Simulation summary

According to r2SCAN on r2SCAN+rVV10 geometries, a C atom (in C3H10HfNO2; bonded to 3 H and C) of the adsorbed product of the step O-Hf(NEtMe)2(OH)* + H2O → O-Hf(NEtMe)(OH)2* + HNEtMe (earlier: Hf(NEtMe)4 binds at O-H and loses NEtMe as HNEtMe, then H2O replaces the grafted group's NEtMe with OH, releasing HNEtMe) on α-cristobalite SiO2(101) with 4.9 single silanols per nm² (coverage 0.61 per nm²) (remark: the product may have lower forms) has a ground-state q_Bader(C) of 0.04 e, a Bader charge on core-ionised C, counting the hole's positive charge of -1.08 e and a screening electrons gained by the adsorbate with the core hole (Bader count, which overstates charge transfer) of 0.07.

According to r2SCAN on r2SCAN+rVV10 geometries, a C atom (in CO; bonded to O, and to Ru of the surface) of reacted COS (split into CO (on Ru) and S (on Ru)) on bare (0001)-oriented ruthenium surface (coverage 0.99 × 10¹⁴ cm⁻²) (remark: other products may be lower) has a ground-state q_Bader(C) of 0.89 e, a Bader charge on core-ionised C, counting the hole's positive charge of 0.23 e and a screening electrons gained by the adsorbate with the core hole (Bader count, which overstates charge transfer) of 1.07.

At the r2SCAN on r2SCAN+rVV10 geometries level, a C atom (in C2H5Zn; bonded to 2 H, C and Zn) of the adsorbed product of the step ZnEt2 → ZnEt* + Et* on bare (110)-oriented molybdenum surface (coverage 0.89 × 10¹⁴ cm⁻²) (remark: the product may have lower forms) shows a ground-state q_Bader(C) of -0.30 e.

At the r2SCAN on r2SCAN+rVV10 geometries level, a C atom (in C2H5Zn; bonded to 3 H and C) of reacted ZnEt2 (split into C2H5Zn (on O) and C2H5 (on Al)) on amorphous Al2O3 with 7.2 OH groups/nm² (coverage 0.45 × 10¹⁴ cm⁻²) (remark: one small patch, and a learned potential made the glass; the surface is metastable, as it has a lower form; other products may be lower) shows a ground-state q_Bader(C) of 0.02 e, a Bader charge on core-ionised C, counting the hole's positive charge of -1.08 e and a screening electrons gained by the adsorbate with the core hole (Bader count, which overstates charge transfer) of 0.12.

At the r2SCAN on r2SCAN+rVV10 geometries level, a C atom (bonded to 3 H and Si; one of 6 alike) of intact adsorbed SiMe3(NHSiMe3) on bare Si(100), with buckled dimers (p(2×2)) (coverage 0.85 per nm²) (remark: at best metastable, as a reacted form is lower) shows a ground-state q_Bader(C) of -0.79 e, a Bader charge on core-ionised C, counting the hole's positive charge of -1.44 e, a screening electrons gained by the adsorbate with the core hole (Bader count, which overstates charge transfer) of 0.12 and a range (max − min) of C 1s shifts over like atoms in the initial-state approximation of 0.25 eV.

At the r2SCAN on r2SCAN+rVV10 geometries level, a C atom (bonded to 2 H, C and Ga; one of 3 alike) of intact adsorbed GaEt3 on Si3N4 (amorphous, 4.3 NH2 + 4.3 NH per nm²) (coverage 0.86 × 10¹⁴ cm⁻²) (remark: one small patch, and a learned potential made the glass; the surface is metastable, as it has a lower form) shows a ground-state q_Bader(C) of -0.35 e, a Bader charge on core-ionised C, counting the hole's positive charge of -1.18 e, a screening electrons gained by the adsorbate with the core hole (Bader count, which overstates charge transfer) of 0.11 and a range (max − min) of C 1s shifts over like atoms in the initial-state approximation of 0.22 eV.